First-principles data

With r2SCAN, we obtain for ScO(OH) in Cmc2$_1$, no. 36 an average volume per atom of 11 Å³ per atom.
Calculations on W$_2$Ir$_2$PtB$_5$ in Imm2, no. 44 with r2SCAN yield a formation energy per atom of -0.3 eV per atom.
With HSE06, we obtain for KAl(CO3)2 in R-3c a calculated electronic band gap of 6.8 eV.
Calculations on FeCrF$_6$ in R$\bar{3}$, no. 148 with r2SCAN+U yield a mass per unit volume of 3.82 g/cm^3.
With PBE, we obtain for Lu3Y2P4 in R-3m a mass per unit volume of 6.55 g/cm^3, an energy above the lowest-energy combination of other phases of 34 meV atom⁻¹, a cohesion energy of 5.28 eV per atom and a DOS at the Fermi level of 0.35 per eV per atom.
With r2SCAN, we obtain for NaZnAs in P6$_3$/mmc, no. 194 a formation energy per atom of -0.5 eV per atom.
Calculations on CsPaO$_3$ in Pm$\bar{3}$m, no. 221 with HSE06 yield a calculated minimum direct band gap of 4.95 eV.
With r2SCAN, we obtain for U$_2$Ge$_3$Si$_3$ in Pmmm, no. 47 a maximum local magnetic moment of 1.39 Bohr magnetons, a saturation magnetisation μ_0M_s of 0.00 T, an abs((N_↑ − N_↓)/(N_↑ + N_↓)) at E$_F$ of 0.0 % and an energy gain of the FM state over the most stable alternative spin configuration of -71 meV per magnetic atom.